Relaxed structures from a DFT study of Pd on Si's site next to interstitial H in Si (Fd-3m)

They can include metastable forms and reference structures, such as a clean host or a free molecule. Learned potentials proposed many of the starting structures, and made any amorphous part.

A periodic cell (HPdSi255, charge +1), relaxed in DD-r2SCAN (8.5% exact exchange):
257
Lattice="-10.8755 10.8755 10.8755 10.8755 -10.8755 10.8755 10.8755 10.8755 -10.8755" pbc="T T T"
Si 9.553 9.535 -9.507
Si 8.171 10.874 -8.155
Si 9.526 6.789 -6.78
Si 14.933 6.78 -6.772
Si 6.806 9.518 -6.799
Si 12.211 9.298 -6.579
Si 8.162 8.157 -5.438
Si 5.446 10.879 -5.439
Si 13.573 7.978 -5.259
Si 6.8 6.798 -4.079
Si 9.526 9.499 -4.07
Si 6.812 12.235 -4.084
Si 4.083 14.96 -4.072
Si 12.198 6.67 -3.951
Si 8.158 5.438 -2.719
Si 10.87 8.141 -2.688
Si 5.443 8.166 -2.726
Si 8.166 10.878 -2.718
Si 5.444 13.595 -2.722
Si 2.713 16.323 -2.711
Si 13.605 5.362 -2.643
Si 14.958 1.352 -1.352
Si 6.797 4.083 -1.364
Si 4.078 6.813 -1.372
Si 6.802 9.516 -1.361
Si 4.082 12.234 -1.366
Si 12.229 4.029 -1.31
Si 9.505 6.79 -1.339
Si 14.954 6.787 -1.344
Si 12.232 9.511 -1.345
Si 2.744 2.807 -0.088
Si 0.04 0.019 0.005
Si 5.417 0.041 -0.007
Si 10.871 -0.005 0.005
Si 16.322 -0.004 0.004
Si 8.161 2.726 -0.007
Si 13.599 2.687 0.032
Si 10.876 5.43 0.012
Si 5.447 5.463 -0.015
Si 2.718 8.165 -0.007
Si 8.155 8.161 0.009
Si 13.595 8.152 0.01
Si 5.44 10.878 -0.004
Si 2.718 13.59 -0.006
Si 5.425 16.318 0.005
Si 6.802 1.37 1.349
Si 1.463 1.452 1.267
Si -1.345 4.077 1.347
Si 4.081 4.116 1.334
Si 9.507 -1.359 1.362
Si 4.037 -1.268 1.365
Si 12.231 1.341 1.378
Si 17.683 1.358 1.361
Si 9.513 4.076 1.366
Si 14.958 4.071 1.367
Si 1.358 6.808 1.354
Si 6.795 6.807 1.364
Si 12.235 6.792 1.367
Si 4.078 9.519 1.356
Si 9.517 9.518 1.364
Si 1.355 12.232 1.351
Si 6.798 12.234 1.358
Si 4.075 14.946 1.359
Si -1.357 14.951 1.356
Si 1.374 17.655 1.357
Si 5.371 -2.676 2.738
Si 10.87 -2.717 2.718
Si 16.321 -2.717 2.716
Pd 2.481 -0.03 2.749
Si 8.145 0.002 2.717
Si 13.597 -0.008 2.727
Si 0.04 2.714 2.7
Si 5.417 2.727 2.679
Si 10.871 2.714 2.724
Si 16.322 2.715 2.723
Si -2.706 5.433 2.721
Si 8.146 5.433 2.716
Si 13.596 5.432 2.723
Si 2.72 5.453 2.712
Si -0.001 8.162 2.719
Si 5.434 8.163 2.721
Si 10.872 8.152 2.72
Si -2.72 10.875 2.718
Si 2.716 10.876 2.717
Si 8.156 10.877 2.72
Si -0.001 13.588 2.715
Si 5.437 13.59 2.718
Si -2.709 16.312 2.717
Si 2.719 16.297 2.727
Si 0.022 19.011 2.708
H 2.88 -1.189 3.91
Si 4.038 1.354 3.987
Si 9.506 -4.073 4.075
Si 14.957 -4.072 4.072
Si 6.783 -1.358 4.077
Si 12.231 -1.358 4.077
Si -1.322 1.351 4.059
Si 9.507 1.357 4.078
Si 14.958 1.361 4.081
Si -4.064 4.071 4.08
Si 1.355 4.096 4.068
Si 6.78 4.074 4.076
Si 12.233 4.074 4.08
Si -1.359 6.802 4.079
Si 4.073 6.806 4.079
Si 9.51 6.792 4.079
Si 14.958 6.791 4.078
Si 1.358 9.517 4.081
Si 6.796 9.518 4.079
Si 12.234 9.513 4.077
Si -1.359 12.231 4.076
Si 4.079 12.232 4.079
Si 1.357 14.939 4.083
Si 6.792 14.949 4.08
Si -4.073 14.956 4.078
Si 10.871 -5.431 5.431
Si 16.318 -5.43 5.428
Si 8.146 -2.718 5.437
Si 13.597 -2.708 5.427
Si 5.371 -0.019 5.395
Si 10.87 0.001 5.436
Si -2.693 2.71 5.431
Si 2.694 2.703 5.403
Si 8.134 2.708 5.431
Si 13.595 2.722 5.442
Si -5.431 5.434 5.438
Si -0.002 5.447 5.44
Si 5.43 5.439 5.432
Si 10.868 5.43 5.436
Si -2.723 8.159 5.439
Si 2.717 8.162 5.444
Si 8.153 8.155 5.435
Si 13.593 8.15 5.433
Si -0.003 10.875 5.442
Si 5.441 10.874 5.443
Si -2.721 13.585 5.433
Si 2.72 13.585 5.443
Si 5.438 16.302 5.446
Si 0.022 0.011 5.459
Si -0.006 16.283 5.454
Si 6.793 -4.08 6.799
Si 12.23 -4.058 6.777
Si 4.058 -1.384 6.815
Si 9.506 -1.356 6.792
Si 14.957 -1.353 6.791
Si 1.374 1.363 6.815
Si 6.755 1.351 6.774
Si 12.233 1.359 6.794
Si -1.355 4.081 6.797
Si 4.078 4.065 6.779
Si 9.503 4.071 6.792
Si -4.08 6.798 6.799
Si 1.356 6.802 6.802
Si 6.796 6.796 6.797
Si 12.231 6.793 6.792
Si -1.366 9.515 6.802
Si 4.082 9.517 6.804
Si 9.516 9.516 6.792
Si -4.08 12.231 6.788
Si 1.36 12.228 6.803
Si 6.805 12.233 6.803
Si -1.371 14.934 6.805
Si 4.079 14.938 6.807
Si 13.599 -5.404 8.123
Si 10.871 -2.712 8.15
Si 8.132 -0.005 8.14
Si 10.868 2.716 8.149
Si 2.713 5.43 8.147
Si 10.873 8.155 8.147
Si -5.428 13.61 8.132
Si 8.156 -5.438 8.157
Si 5.439 -2.728 8.168
Si 2.719 -0.008 8.173
Si 13.595 0.002 8.151
Si 0.001 2.726 8.162
Si 5.425 2.714 8.152
Si -2.721 5.44 8.158
Si 8.154 5.436 8.155
Si -5.446 8.162 8.156
Si -0.008 8.159 8.164
Si 5.444 8.157 8.161
Si -2.73 10.879 8.162
Si 2.72 10.872 8.163
Si 8.169 10.873 8.162
Si 0 13.583 8.164
Si 5.443 13.585 8.163
Si 9.531 -9.504 9.517
Si 6.799 -6.798 9.517
Si 12.225 -6.744 9.464
Si 9.512 -4.07 9.511
Si 6.793 -1.361 9.521
Si 12.232 -1.355 9.509
Si -1.357 1.363 9.519
Si 4.075 1.36 9.525
Si 9.501 1.359 9.502
Si -4.082 4.084 9.517
Si 1.358 4.084 9.521
Si 6.794 4.077 9.511
Si 12.233 4.073 9.511
Si -6.798 6.816 9.529
Si -1.373 6.802 9.523
Si 4.083 6.792 9.51
Si 9.521 6.797 9.514
Si -4.096 9.518 9.521
Si 1.358 9.515 9.52
Si 6.812 9.515 9.523
Si -1.362 12.229 9.519
Si -6.794 12.261 9.478
Si 8.163 -8.156 10.875
Si 5.443 -5.444 10.885
Si 10.877 -5.424 10.866
Si 8.156 -2.718 10.877
Si -0.001 0.004 10.882
Si 5.437 0.001 10.88
Si 10.866 0 10.865
Si -2.723 2.724 10.877
Si 2.718 2.725 10.88
Si 8.153 2.718 10.871
Si -0.008 5.445 10.879
Si 5.444 5.441 10.875
Si 10.877 5.432 10.869
Si -8.181 8.192 10.892
Si -2.741 8.164 10.887
Si 2.719 8.152 10.873
Si 8.182 8.164 10.884
Si 6.805 -4.084 12.237
Si 4.079 -1.36 12.239
Si 9.515 -1.357 12.233
Si 1.356 1.368 12.238
Si 6.798 1.361 12.236
Si -1.375 4.092 12.236
Si 4.082 4.085 12.236
Si -4.12 6.82 12.243
Si 1.357 6.801 12.235
Si 6.811 6.803 12.235
Si 4.083 9.513 12.234
Si 5.441 -2.723 13.596
Si 2.716 0.002 13.595
Si -0.009 2.73 13.595
Si 5.44 2.723 13.592
Si 2.719 5.443 13.592
Si -2.744 5.455 13.599
Si 1.356 4.086 14.949
Si 6.796 -1.36 14.952
Si -1.361 1.362 14.952
Si 4.078 1.363 14.951
Si -0.001 0 16.308
Si 5.434 -0.002 16.307
Si -2.72 2.718 16.312
Si 2.718 2.726 16.305
Si 4.073 -1.36 17.664
Si 1.358 1.365 17.662
Si -1.364 4.084 17.665
Si 4.078 4.091 17.657
Si 2.72 0.007 19.018
Si 0.001 2.728 19.019
Si 1.355 -1.349 20.374

A periodic cell (HPdSi255, net moment 1 μB), relaxed in DD-r2SCAN (8.5% exact exchange):
257
Lattice="-10.8755 10.8755 10.8755 10.8755 -10.8755 10.8755 10.8755 10.8755 -10.8755" pbc="T T T"
Si 9.552 9.532 -9.518
Si 8.176 10.872 -8.158
Si 14.932 6.794 -6.776
Si 6.809 9.519 -6.799
Si 12.231 9.34 -6.655
Si 16.309 5.435 -5.434
Si 8.165 8.156 -5.439
Si 5.447 10.878 -5.439
Si 13.566 8.02 -5.297
Si 14.954 4.069 -4.071
Si 6.801 6.798 -4.081
Si 4.082 9.52 -4.084
Si 9.528 9.504 -4.073
Si 6.813 12.236 -4.083
Si 4.082 14.955 -4.078
Si 12.206 6.696 -3.977
Si 8.157 5.437 -2.718
Si 13.601 5.378 -2.657
Si 10.87 8.143 -2.693
Si 5.442 8.162 -2.724
Si 8.166 10.875 -2.719
Si 5.445 13.596 -2.722
Si 9.509 1.355 -1.356
Si 14.957 1.353 -1.354
Si 6.795 4.08 -1.363
Si 4.079 6.805 -1.368
Si 6.801 9.516 -1.361
Si 4.082 12.235 -1.365
Si 12.23 4.038 -1.32
Si 9.506 6.791 -1.343
Si 14.956 6.79 -1.347
Si 12.234 9.513 -1.349
Si 2.73 2.776 -0.069
Si 5.387 0.029 0.015
Si 10.868 -0.005 0.004
Si 16.322 -0.002 0.003
Si 8.151 2.719 -0.002
Si 13.598 2.692 0.025
Si 5.439 5.448 -0.007
Si 10.873 5.429 0.01
Si 2.718 8.159 -0.005
Si 8.152 8.158 0.008
Si 13.595 8.152 0.007
Si 0.001 10.874 -0.001
Si 5.439 10.876 -0.003
Si 2.72 13.593 -0.004
Si 1.457 1.354 1.24
Si 4.08 4.091 1.345
Si 1.368 17.66 1.348
Si 9.502 -1.356 1.363
Si 14.958 -1.358 1.361
Si 3.948 -1.256 1.372
Si 12.23 1.343 1.373
Si 6.785 1.369 1.359
Si 17.686 1.357 1.361
Si -1.325 4.053 1.355
Si 9.51 4.074 1.365
Si 14.959 4.071 1.365
Si 1.361 6.799 1.357
Si 6.794 6.8 1.362
Si 12.235 6.792 1.364
Si -1.357 9.514 1.36
Si 4.076 9.516 1.356
Si 9.516 9.518 1.362
Si 1.361 12.233 1.357
Si 6.796 12.236 1.357
Si -1.357 14.952 1.359
Si 4.075 14.952 1.359
Si 10.867 -2.715 2.717
Si 16.322 -2.715 2.718
Si 5.34 -2.645 2.73
Si 8.138 0.004 2.72
Si 13.596 -0.005 2.727
Si 0.073 2.67 2.689
Si 5.442 2.745 2.713
Si 10.87 2.713 2.722
Si 16.324 2.715 2.722
Si -2.695 5.419 2.717
Si 2.722 5.44 2.714
Si 8.16 5.446 2.72
Si 13.596 5.431 2.721
Si 0.001 8.156 2.719
Si 5.432 8.158 2.719
Si 10.879 8.159 2.718
Si -2.718 10.873 2.718
Si 2.716 10.874 2.719
Si 8.154 10.877 2.718
Si 0.002 13.59 2.717
Si 5.435 13.593 2.717
Si -2.715 16.309 2.72
Si 2.717 16.307 2.724
Si 0.017 19.011 2.709
Pd 2.549 0.033 2.817
Si 9.502 -4.069 4.076
Si 14.957 -4.072 4.073
Si 12.23 -1.358 4.077
Si 6.769 -1.345 4.082
H 2.93 -0.891 4.144
Si -1.315 1.345 4.061
Si 4.106 1.39 4.06
Si 9.505 1.358 4.08
Si 14.959 1.36 4.08
Si -4.061 4.069 4.08
Si 1.37 4.069 4.07
Si 6.802 4.093 4.08
Si 12.233 4.072 4.077
Si -1.354 6.793 4.079
Si 4.074 6.799 4.08
Si 9.52 6.802 4.077
Si -4.077 9.513 4.076
Si 1.357 9.515 4.083
Si 6.793 9.517 4.075
Si -1.358 12.231 4.076
Si 4.076 12.233 4.076
Si 1.358 14.946 4.082
Si -4.077 14.952 4.077
Si 6.79 14.955 4.078
Si -1.353 17.664 4.084
Si 10.868 -5.429 5.429
Si 8.139 -2.712 5.432
Si 13.596 -2.71 5.429
Si 0.03 -0.006 5.448
Si 5.419 0.019 5.443
Si 10.869 0 5.436
Si -2.689 2.706 5.427
Si 2.732 2.72 5.433
Si 8.146 2.717 5.44
Si 13.595 2.718 5.439
Si -5.429 5.432 5.437
Si 0.008 5.431 5.432
Si 5.436 5.442 5.44
Si 10.872 5.432 5.433
Si -2.719 8.153 5.438
Si 2.717 8.156 5.444
Si 8.153 8.157 5.432
Si 13.596 8.152 5.432
Si -0.005 10.873 5.444
Si 5.433 10.874 5.435
Si -2.72 13.586 5.433
Si 2.718 13.589 5.442
Si 8.153 13.596 5.434
Si -0.006 16.291 5.449
Si 6.793 -4.078 6.798
Si 12.231 -4.062 6.78
Si 4.068 -1.373 6.807
Si 9.506 -1.358 6.794
Si 1.38 1.362 6.802
Si 6.793 1.358 6.81
Si 12.233 1.358 6.794
Si -1.353 4.078 6.796
Si 4.081 4.084 6.804
Si 9.512 4.076 6.796
Si -4.08 6.799 6.8
Si 1.355 6.795 6.801
Si 6.797 6.8 6.798
Si 12.234 6.791 6.787
Si -1.37 9.515 6.806
Si 4.079 9.515 6.801
Si 9.512 9.517 6.786
Si -4.079 12.231 6.788
Si 1.358 12.23 6.802
Si 6.793 12.233 6.791
Si -1.368 14.939 6.802
Si 13.596 -5.413 8.129
Si 10.87 8.151 8.137
Si 8.153 10.875 8.144
Si -5.431 13.605 8.134
Si 8.155 -5.437 8.155
Si 5.437 -2.722 8.165
Si 10.871 -2.716 8.15
Si 2.721 -0.006 8.168
Si 8.156 -0.001 8.164
Si 13.595 0.001 8.152
Si 0.007 2.72 8.156
Si 5.436 2.721 8.163
Si 10.874 2.716 8.153
Si -2.72 5.438 8.156
Si 2.718 5.443 8.163
Si 8.156 5.438 8.156
Si 13.592 5.441 8.156
Si -5.446 8.162 8.157
Si -0.009 8.155 8.162
Si 5.443 8.159 8.162
Si -2.737 10.875 8.167
Si 2.719 10.872 8.161
Si -0.003 13.584 8.163
Si 5.442 13.588 8.16
Si 6.801 -6.799 9.518
Si 12.231 -6.76 9.474
Si 9.514 -4.076 9.514
Si 6.797 -1.361 9.522
Si 12.233 -1.358 9.51
Si -1.356 1.365 9.517
Si 4.077 1.361 9.523
Si 9.518 1.359 9.519
Si -4.083 4.088 9.519
Si 1.356 4.085 9.52
Si 6.798 4.081 9.52
Si 12.235 4.074 9.511
Si -6.806 6.809 9.518
Si -1.377 6.805 9.525
Si 4.081 6.802 9.521
Si 9.52 6.797 9.512
Si -4.112 9.526 9.534
Si 1.355 9.514 9.519
Si 6.808 9.516 9.521
Si 12.221 9.517 9.487
Si -6.796 12.258 9.482
Si 8.166 -8.159 10.872
Si 5.444 -5.444 10.882
Si 10.879 -5.434 10.869
Si 8.158 -2.721 10.878
Si -0.001 0.004 10.879
Si 5.437 0 10.879
Si -2.723 2.725 10.875
Si 2.717 2.725 10.879
Si 8.157 2.719 10.876
Si -0.01 5.446 10.878
Si 5.444 5.444 10.879
Si 10.876 5.432 10.869
Si -5.451 5.45 10.88
Si -8.18 8.181 10.871
Si -2.748 8.167 10.887
Si 2.718 8.16 10.879
Si 8.179 8.164 10.882
Si 6.811 -4.092 12.239
Si 4.081 -1.363 12.238
Si 1.354 1.368 12.237
Si 6.798 1.359 12.236
Si -1.381 4.098 12.237
Si 4.08 4.084 12.235
Si 1.355 6.802 12.235
Si 6.81 6.804 12.236
Si -4.138 6.841 12.251
Si 5.445 -2.728 13.594
Si 2.718 0.003 13.593
Si -0.013 2.733 13.592
Si 5.438 2.72 13.592
Si 2.718 5.444 13.592
Si -2.753 5.465 13.595
Si 1.355 4.086 14.949
Si 4.084 -4.085 14.952
Si 1.362 -1.358 14.951
Si -1.363 1.363 14.95
Si 4.078 1.362 14.951
Si -0.001 0.002 16.306
Si 5.436 -0.003 16.307
Si 2.717 2.725 16.305
Si 5.442 5.444 16.305
Si 4.075 -1.36 17.665
Si 1.357 1.365 17.662
Si -1.364 4.084 17.663
Si 4.078 4.089 17.658
Si 2.717 0.005 19.018
Si -0.002 2.727 19.017
Si -1.366 1.365 20.368
Si 0.01 0.019 21.716

A periodic cell (HPdSi255, charge -1), relaxed in DD-r2SCAN (8.5% exact exchange):
257
Lattice="-10.8755 10.8755 10.8755 10.8755 -10.8755 10.8755 10.8755 10.8755 -10.8755" pbc="T T T"
Si 8.159 10.871 -8.159
Si 12.163 9.423 -6.762
Si 6.797 9.518 -6.796
Si 10.861 5.429 -5.431
Si 13.521 8.105 -5.384
Si 8.147 8.151 -5.433
Si 10.857 10.837 -5.423
Si 5.439 10.879 -5.434
Si 14.952 4.084 -4.08
Si 6.789 6.795 -4.076
Si 4.078 9.518 -4.076
Si 9.494 9.509 -4.057
Si 6.8 12.24 -4.075
Si 4.078 14.973 -4.061
Si 12.217 6.743 -4.024
Si 8.155 5.438 -2.718
Si 13.594 5.408 -2.686
Si 10.864 8.148 -2.706
Si 5.433 8.155 -2.714
Si 2.721 10.877 -2.715
Si 8.141 10.873 -2.704
Si 5.44 13.604 -2.714
Si 2.722 16.344 -2.693
Si 4.082 1.38 -1.375
Si 6.799 4.078 -1.362
Si 4.077 6.793 -1.358
Si 1.363 9.514 -1.355
Si 4.079 12.241 -1.356
Si 1.362 14.965 -1.352
Si 12.236 4.058 -1.339
Si 9.509 6.794 -1.348
Si 6.785 9.516 -1.348
Si 5.427 0.037 0.011
Si 16.313 0.001 -0.001
Si 2.699 2.707 -0.017
Si 8.177 2.726 -0.01
Si 13.597 2.705 0.013
Si 19.029 2.718 -0.005
Si 0.001 5.426 -0.001
Si 5.432 5.427 0.003
Si 10.881 5.438 0.004
Si 2.718 8.15 0.004
Si 8.148 8.155 0.007
Si 0.013 10.874 0.013
Si 5.429 10.877 0.008
Si 2.722 13.603 0.004
Si 0.006 16.328 0.005
Si 1.408 1.249 1.281
Si 9.515 -1.356 1.362
Si 4 -1.156 1.436
Si 12.236 1.35 1.367
Si 6.822 1.382 1.351
Si 17.674 1.358 1.361
Si -1.334 4.043 1.363
Si 4.079 4.054 1.353
Si 9.526 4.084 1.362
Si 14.956 4.078 1.361
Si 1.361 6.784 1.362
Si 6.794 6.792 1.363
Si 12.241 6.802 1.359
Si -1.357 9.511 1.36
Si 4.073 9.513 1.365
Si 9.514 9.519 1.358
Si 1.366 12.239 1.366
Si 6.796 12.241 1.357
Si -1.358 14.962 1.362
Si 4.073 14.97 1.366
Si 1.353 17.7 1.368
Si 10.876 -2.718 2.716
Si 16.313 -2.717 2.718
Si 5.365 -2.621 2.735
Si 8.159 0.006 2.721
Si 13.597 -0.003 2.725
Si 0.055 2.641 2.68
Si 10.88 2.718 2.722
Si 16.316 2.72 2.721
Si 5.51 2.768 2.718
Si -2.703 5.417 2.716
Si 2.724 5.418 2.713
Si 13.598 5.439 2.719
Si 8.188 5.464 2.721
Si 0 8.147 2.719
Si 5.433 8.151 2.721
Si 10.887 8.171 2.717
Si -2.716 10.873 2.718
Si 2.716 10.875 2.724
Si 8.153 10.878 2.717
Si 0.002 13.599 2.719
Si 5.435 13.603 2.716
Si 2.713 16.333 2.723
Si -0.051 19 2.733
Pd 2.627 0.081 2.893
Si 4.245 1.34 4.023
Si 9.516 -4.075 4.078
Si 4.051 -4.045 4.093
Si 12.235 -1.36 4.08
Si 6.803 -1.345 4.096
Si -1.338 1.341 4.072
Si 9.52 1.361 4.082
Si 14.955 1.365 4.085
Si 1.376 4.029 4.056
Si -4.072 4.074 4.083
Si 6.844 4.115 4.08
Si 12.239 4.08 4.079
Si -1.352 6.78 4.08
Si 4.075 6.785 4.076
Si 9.537 6.817 4.078
Si -4.074 9.511 4.078
Si 1.356 9.511 4.079
Si 6.793 9.515 4.074
Si -1.357 12.235 4.075
Si 4.075 12.239 4.073
Si 1.357 14.963 4.079
Si -1.395 17.644 4.08
H 3.031 -0.655 4.277
Si 5.426 -5.419 5.431
Si 10.874 -5.436 5.434
Si 8.162 -2.716 5.439
Si 13.595 -2.717 5.436
Si 10.879 0.002 5.442
Si -2.705 2.706 5.428
Si 2.763 2.651 5.373
Si 8.169 2.725 5.446
Si 13.598 2.73 5.449
Si -5.433 5.44 5.442
Si 0.016 5.405 5.42
Si 5.444 5.433 5.436
Si 10.883 5.442 5.438
Si -2.715 8.148 5.438
Si 2.716 8.147 5.436
Si 8.156 8.158 5.434
Si -5.437 10.87 5.436
Si -0.001 10.874 5.438
Si 5.428 10.875 5.427
Si -2.722 13.587 5.434
Si 2.719 13.6 5.434
Si 5.496 0.032 5.48
Si 9.513 -6.794 6.792
Si 6.796 -4.073 6.795
Si 12.236 -4.075 6.793
Si 4.067 -1.36 6.773
Si 9.522 -1.36 6.804
Si 1.373 1.339 6.764
Si 6.844 1.363 6.84
Si 12.238 1.363 6.802
Si 4.081 4.045 6.769
Si -1.356 4.071 6.792
Si 9.526 4.083 6.801
Si -4.082 6.803 6.807
Si 1.357 6.779 6.789
Si 6.797 6.796 6.796
Si 12.237 6.801 6.797
Si -6.8 9.52 6.8
Si -1.361 9.513 6.798
Si 4.075 9.512 6.792
Si 9.511 9.518 6.792
Si -4.077 12.231 6.792
Si 1.363 12.235 6.792
Si 6.782 12.236 6.781
Si -1.366 14.945 6.799
Si 13.592 -5.434 8.149
Si 5.43 -2.71 8.145
Si 2.722 -0.005 8.148
Si 0.014 2.705 8.134
Si 2.724 5.417 8.138
Si 10.873 8.158 8.149
Si 8.134 10.876 8.135
Si -5.433 13.6 8.143
Si 10.869 -8.153 8.152
Si 8.153 -5.436 8.155
Si 10.879 -2.722 8.16
Si 8.188 0 8.186
Si 5.445 2.718 8.159
Si 10.884 2.725 8.164
Si -2.717 5.437 8.155
Si 8.159 5.439 8.158
Si -0.002 8.147 8.153
Si -5.443 8.169 8.171
Si 5.435 8.155 8.154
Si -8.159 10.881 8.157
Si -2.721 10.875 8.16
Si 2.719 10.873 8.153
Si 0.005 13.591 8.154
Si 5.435 13.597 8.151
Si 6.794 -6.796 9.515
Si 12.238 -6.793 9.505
Si 4.08 -4.075 9.515
Si 9.517 -4.084 9.519
Si 1.357 -1.358 9.513
Si 6.798 -1.362 9.515
Si -1.359 1.365 9.508
Si 4.077 1.357 9.511
Si 9.537 1.362 9.536
Si -4.087 4.098 9.525
Si 1.356 4.073 9.505
Si 6.798 4.081 9.518
Si -1.371 6.802 9.522
Si 4.076 6.786 9.504
Si 9.515 6.801 9.516
Si -4.09 9.533 9.529
Si 1.359 9.51 9.511
Si 6.792 9.514 9.512
Si 12.215 9.525 9.508
Si -1.35 12.233 9.51
Si 4.078 12.234 9.514
Si 9.483 12.237 9.484
Si -6.816 6.853 9.561
Si 10.833 10.89 10.832
Si 5.438 -5.435 10.875
Si 2.72 -2.714 10.873
Si 8.156 -2.723 10.875
Si -0.004 0.003 10.871
Si 5.44 0.001 10.873
Si -2.722 2.728 10.871
Si 2.716 2.718 10.87
Si 8.162 2.722 10.878
Si -0.004 5.438 10.869
Si 5.436 5.438 10.875
Si -5.45 5.468 10.888
Si -2.735 8.168 10.885
Si 2.72 8.151 10.868
Si 8.154 8.159 10.876
Si -8.166 8.254 10.94
Si 0.002 10.87 10.874
Si 6.808 -4.09 12.238
Si 4.082 -1.359 12.234
Si 1.352 1.365 12.232
Si 6.8 1.359 12.234
Si -1.377 4.098 12.235
Si 4.075 4.075 12.231
Si 1.358 6.796 12.23
Si 6.794 6.796 12.235
Si 4.078 9.514 12.232
Si 9.516 9.516 12.228
Si -4.127 6.854 12.259
Si 5.444 -2.724 13.593
Si 2.717 0.003 13.591
Si -0.012 2.73 13.591
Si 5.428 2.709 13.592
Si 2.717 5.437 13.591
Si 8.132 5.417 13.598
Si -2.745 5.469 13.594
Si 4.077 6.799 14.95
Si 4.082 -4.078 14.955
Si 1.365 -1.351 14.954
Si -1.365 1.364 14.951
Si 4.075 1.354 14.953
Si -4.087 4.091 14.954
Si 1.358 4.079 14.951
Si 6.78 4.062 14.953
Si 2.722 -2.716 16.313
Si -0.003 0.005 16.311
Si -2.727 2.726 16.308
Si 2.716 2.718 16.311
Si 5.433 5.437 16.309
Si 1.356 1.362 17.672
Si 4.076 4.081 17.666
